DFT results

formula & space group & system & method & remark & result \\
\hline
monoclinic InGaZnO4 (IGZO) & P2/m & zinc antisite on the indium site (Zn_In), Ga and Zn ordered in rows, charge +1, spin 1, on the In site with 6 O at a mean 2.19 Å, about Cs symmetry, nucleus: O with 2 Zn at 2.04 to 2.05 Å and 2 In at 2.16 to 2.22 Å, 2.61 Å from the atom with the most spin, mean of 2 alike & PBEsol on HSE06 geometries & - & isotropic hyperfine interaction with the oxygen-17 nucleus -6.53 MHz; anisotropic part b of the ¹⁷O hyperfine interaction (A∥ = a_iso + 2b) -13.1 MHz; quadrupolar coupling constant χ of oxygen-17 -2.63 MHz; spin-up minus spin-down electron count in the atom's Voronoi cell 0.197 electrons \\
gaseous InI & - & name: indium monoiodide & PBE0-D3(BJ)//ωB97X-D3(BJ) & not checked against measurements; probably a little low, as the bonds to iodine come out too short & electron affinity at the fixed neutral geometry 0.56 eV; vertical detachment energy of the anion 0.72 eV \\
α-quartz silica & - & silicon–oxygen divacancy (V_Si–V_O), spin-polarized, total moment 1 μB at charge state +1 and 0 μB at charge state 0 & HISS & one charge is never the lowest (negative U); such barriers missed their lab check, and real ones can be far lower & Eb,p (classical, CC diagram, q = 0 before capture) 0.01 eV; Marcus barrier height for hole trapping at the defect with charge 0 0.01 eV \\
NaLi5Sn4 & R3m & r2SCAN structure & HSE06 & - & ballistic-limit conductance per cross-sectional area, current crossing the (0001) plane 0.182 ×10¹⁵ S/m²; ballistic-limit conductance per cross-sectional area, current crossing the (10-10) plane 0.205 ×10¹⁵ S/m²; ballistic-limit conductance per cross-sectional area, current crossing the (11-20) plane 0.208 ×10¹⁵ S/m²; ballistic-limit conductance per cross-sectional area, current crossing the (10-11) plane 0.203 ×10¹⁵ S/m² \\